MoAlGe [Fmm2, no. 42] by PET-MAD-S 1.6 (machine-learned potential) -> volume 14.9 Å³ per atom
Y2NiAl4Si2 [I4/mmm, no. 139] by GGA-PBEsol -> volume 17.6 Å³ per atom
LaAlF6 [Fm-3m] by GGA-PBEsol -> volume 17.6 Å³ per atom
Zr2TaGe2 [P4/mbm, no. 127] by GGA-PBEsol -> volume 17.9 Å³ per atom
Mg5LaY2 [I4/mmm] by PET-OMAD-S (machine-learned potential) -> volume 26.3 Å³ per atom
YAgS2 [C2] by GGA-PBEsol -> volume 21.2 Å³ per atom
VNi2Al3 [P4/mmm] by GGA-PBEsol -> volume 12.5 Å³ per atom
ordered Ba0.5Sr0.5O [P-6m2, no. 187] by GGA-PBEsol -> volume 18.2 Å³ per atom
CsRb2Ag3AsP [R3m, no. 160] by r²SCAN -> volume 30.2 Å³ per atom
chalcopyrite CdSnAs2 [I-42d] by r²SCAN -> volume 28.4 Å³ per atom
In8Sn3 [C2/m, no. 12] by r²SCAN -> volume 26.6 Å³ per atom
LaInSe2 [Pmc2_1, no. 26] by HSE -> volume 26.5 Å³ per atom
Pd6InSb [I4/mmm, no. 139] by PET-OMAD-S (machine-learned potential) -> volume 16.0 Å³ per atom
BiSO [I4/mmm] by GGA-PBEsol -> volume 18.5 Å³ per atom
FePt5 [C2/m, no. 12] by r²SCAN -> volume 14.9 Å³ per atom
Ti2SnS4Te2 [Cm] by rVV10 -> volume 25.0 Å³ per atom
SrCaMnBiO6 [Cm, no. 8] by MACE-MPA-0 (machine-learned potential) -> volume 13.3 Å³ per atom
Zn4Ge4TeSe3 [P3m1, no. 156] by MACE-MPA-0 (machine-learned potential) -> volume 21.5 Å³ per atom
boron monoselenide [R-3m, no. 166] by r2SCAN+D3(BJ) -> volume 16.2 Å³ per atom
Hf6InN [R-3, no. 148] by r²SCAN -> volume 19.6 Å³ per atom
ordered Sc0.5Al0.5N [P-4m2, no. 115] by r²SCAN -> volume 12.4 Å³ per atom
Zn2Sn2SiGeO10 [C2, no. 5] by rigid-ion Morse (force field) -> volume 12.7 Å³ per atom
NaLiMnI4 [I-4] by r²SCAN -> volume 41.1 Å³ per atom
HfZr2TiC2N2 [C2/m, no. 12] by PET-OMat-S (machine-learned potential) -> volume 11.9 Å³ per atom
MgPt4NiPd3 [Fmm2, no. 42] by GGA-PBEsol -> volume 14.4 Å³ per atom
Ag2In3Sn3 [C222, no. 21] by r²SCAN -> volume 24.1 Å³ per atom
Ti3Nb3C2As2 [Cm, no. 8] by GGA-PBEsol -> volume 13.9 Å³ per atom
SnGe4STe4 [Cm, no. 8] by GGA-PBEsol -> volume 25.6 Å³ per atom
TaTiMoPt [I4/mmm, no. 139] by HSEsol -> volume 15.7 Å³ per atom
SnGe2Si2 [P1] by r²SCAN -> volume 23.8 Å³ per atom
Mg4Pd2Ag3 [P-3m1] by GGA-PBEsol -> volume 16.6 Å³ per atom
Cu2ZnSiS3Te [Cm, no. 8] by GGA-PBEsol -> volume 19.4 Å³ per atom